Computed values

Al diffusion along the coincident-site Mo(110)/Si3N4(0001) heterointerface (β-Si3N4) (15:2 lattice match, 19.5° rotation, strains of 3.6% and 1.5% in Si3N4) was studied in r2SCAN (remark: this method missed its lab check; an idealized interface), where its segregation energy from its most stable site in bulk Mo (negative if bound) equals -0.30 eV.
Within PBEsol, Sc at the Σ = 9 (114)[1-10] symmetric tilt grain boundary in bcc Mo (solute concentration per unit boundary area: 1.19 nm⁻²) (remark: the same calculation in r2SCAN missed its lab check) is found to have a segregation energy from its most stable site in bulk Mo (negative if bound) (most stable site) of -1.26 eV.